Simulation summary

•N≡Ga3 dangling bond with an added H, near the interface of Si₃N₄ on GaN(1-100), 1.1 Å from interface 2 on the GaN side by HSE06 (remark: one site in one model; a lower structure may be missing; not checked against measurements) => binding energy (positive if bound) relative to a free H atom (charge 0 before and after) 4.70 eV, binding energy (positive if bound) relative to a free H atom (Fermi level at the VBM of GaN) 4.70 eV, binding energy (positive if bound) relative to a free H atom (Fermi level at mid-gap of GaN) 4.65 eV, binding energy (positive if bound) relative to a free H atom (Fermi level at the CBM of GaN) 3.05 eV